Calculated properties

1. diamond cubic Si [Fd-3m], substitutional As atom adjacent to a substitutional S atom, lowest-energy configuration for each charge state: HSE06 (remark: a charge isn't stable at this strain) formation energy relative to the unstrained crystal at +2% biaxial strain in the (001) plane, most stable orientation, defect charge 0 -131 meV
2. Ge-I, substitutional S atom adjacent to interstitial O, lowest-energy configuration for each charge state: HSE06 (remark: a charge isn't stable at this strain) formation energy relative to the unstrained crystal at +2% biaxial strain in the (001) plane, most stable orientation, defect charge +2, Fermi energy at the valence band edge 149 meV